Computed values

We ran DFT-PBEsol on trigonal GaB2N2P (P3m1, #156) and found that its density ρ is 4.299 g/cm3, its avg. NN distance r_NN is 1.749 Å, its unit-cell edge length a is 3.005 Å, its c lattice constant is 7.423 Å and its average distance from the Ga site to its 4 nearest neighbors is 1.901 Å. When BaZrO3 (Pm-3m) is measured, the density is 6.26 g/cm³ (cubic, theoretical density) and a = 4.185 Å (cubic). When cubic BaZrO3 is calculated with DFT-PBE, the density ρ is 6.079 g/cm3, the avg. NN distance r_NN is 2.289 Å, the unit-cell edge length a is 4.227 Å and the average distance from the Zr site to its 6 nearest neighbors is 2.114 Å. Experimentally, AlSb (cubic, F-43m) has a density of 4.26 g/cm³ (298 K). We ran DFT (r2SCAN) on tetragonal AlSb (P4/mmm, #123) and found that its density ρ is 4.841 g/cm3, its avg. NN distance r_NN is 2.717 Å, its unit-cell edge length a is 2.967 Å and its average distance from the Al site to its 6 nearest neighbors is 2.884 Å. When NaNbO3 (P4/mbm) is measured, a = 5.564, c = 3.943 Å (phase II, tetragonal, 873 K). When NaNbO3 (natroniobite) is measured, the density is 4.4 g/cm³ (natural mineral, specific gravity). When T2-phase NaNbO3 is calculated with DFT-PBEsol, the density ρ is 4.591 g/cm3, the avg. NN distance r_NN is 2.082 Å, the unit-cell edge length a is 5.477 Å, the c lattice constant is 3.953 Å and the average distance from the Nb site to its 6 nearest neighbors is 1.977 Å. When tetragonal In5AlAs6 (P-4m2, #115) is calculated with DFT-PBEsol, the density ρ is 5.330 g/cm3, the avg. NN distance r_NN is 2.596 Å, the unit-cell edge length a is 4.260 Å, the c lattice constant is 18.04 Å and the average distance from the As site to its 4 nearest neighbors is 2.608 Å. When Pt5InP (P4/mmm) is measured, a = 3.93, c = 6.95 Å (tetragonal). When tetragonal Pt5InP (P4/mmm, #123) is calculated with DFT-PBE, the density ρ is 16.48 g/cm3, the avg. NN distance r_NN is 2.562 Å, the unit-cell edge length a is 3.996 Å, the c lattice constant is 7.074 Å and the average distance from the P site to its 8 nearest neighbors is 2.456 Å. Experiment gives MgO (periclase, Fm-3m) a density of 3.58 g/cm³ (298 K). We ran DFT-PBE on MgO (F-43m) and found that its density ρ is 2.725 g/cm3, its avg. NN distance r_NN is 1.998 Å, its unit-cell edge length a is 4.614 Å and its average distance from the O site to its 4 nearest neighbors is 1.998 Å. When rhombohedral Mn3SeO6 (R3, #146) is calculated with DFT-PBEsol, the density ρ is 5.279 g/cm3, the avg. NN distance r_NN is 1.914 Å, the unit-cell edge length a is 5.183 Å, the c lattice constant is 13.78 Å and the average distance from the Se site to its 6 nearest neighbors is 2.048 Å.